When CoNi (Pmmn) is calculated with r2SCAN, the bulk modulus K is 225 GPa.
When C7H5BrN2 (P21/c) is calculated with r2SCAN+rVV10, the bulk modulus K is 11 GPa.
We ran r2SCAN on NbW (Fd-3m) and found that its bulk modulus K is 245 GPa.
We ran r2SCAN+rVV10 on Ba2LaAlSe5 (Cmc21) and found that its bulk modulus K is 39 GPa.